Calculated properties

crystal  space group  functional  remark  ΔE$_f$ [eV atom⁻¹]
AlIn$_4$PSb$_4$  #160  SOGGA  -  0.0
Cs$_6$Fr$_2$Te$_3$Se  #42  SCAN  doubtful: it includes the strain energy of another functional's geometry  -1.2